At the DFT-r2SCAN level, Co_Ge in germanium-I shows a QTAIM charge of the Co atom with the defect in the 0 charge state of 0.01 e and a QTAIM charge of the Co atom with the defect in the -1 charge state of 0.05 e. At the DFT-r2SCAN level, Co_Zn in wurtzite zinc oxide (#186) shows a QTAIM charge of the Co atom with the defect in the +1 charge state of 1.58 e and a QTAIM charge of the Co atom with the defect in the 0 charge state of 1.28 e. According to r2SCAN+rVV10, Co_Zn in zinc-blende ZnTe has a QTAIM charge of the Co atom with the defect in the 0 charge state of 0.59 e and a QTAIM charge of the Co atom with the defect in the -1 charge state of 0.35 e. According to DFT-r2SCAN, Co_Y in Al3 N4 Y1 (#8) (an ordered alloy) has a QTAIM charge of the Co atom with the defect in the +2 charge state of 1.25 e, a QTAIM charge of the Co atom with the defect in the 0 charge state of 1.27 e and a QTAIM charge of the Co atom with the defect in the -1 charge state of 1.05 e. At the DFT-r2SCAN level, interstitial Co in zinc-blende CdS (F-43m) shows a QTAIM charge of the Co atom with the defect in the +2 charge state of 0.92 e and a QTAIM charge of the Co atom with the defect in the +1 charge state of 0.58 e. At the DFT-r2SCAN level, Co on Al's site in GaAl7N8 (Cm) (an ordered alloy, on the 2a site with 4 N neighbours at a mean 1.90 Å) (remark: this charge state isn't settled) shows a QTAIM charge of the Co atom with the defect in the +1 charge state of 1.47 e. According to DFT-r2SCAN, Co on Si's site in 3C-SiC (F-43m) has a QTAIM charge of the Co atom with the defect in the +1 charge state of 0.85 e and a QTAIM charge of the Co atom with the defect in the 0 charge state of 0.86 e. At the DFT-r2SCAN level, Co_Al in CuAu-ordered GaAlAs2 (#115) (an ordered alloy) (remark: this charge state isn't settled) shows a QTAIM charge of the Co atom with the defect in the 0 charge state of 0.50 e. At the r2SCAN+rVV10 level, a top Co atom (originally bonded to 5 Cl) carrying 1 Br (the surface has 1 Cl fewer) on (10-14) facet of CoCl2 (1.49 nm² cell) shows a Bader charge of the Co atom of 1.18 e, an outward shift of the Co atom of 0.01 angstrom, a bond length from the Co atom to its nearest bonded surface atom of 2.32 angstrom and a number of remaining Co–surface bonds of 4. At the r2SCAN+rVV10 level, Co on Al's site in In3AlAs4 (P-43m) (an ordered alloy) (remark: this charge state isn't settled) shows a QTAIM charge of the Co atom with the defect in the 0 charge state of 0.52 e. At the r2SCAN+rVV10 level, a top Co atom (originally bonded to 5 O) on CoO(100) at zero adsorbate coverage (1.42 nm² cell) shows a Bader charge of the Co atom of 1.30 e and a bond length from the Co atom to its nearest bonded surface atom of 2.09 angstrom.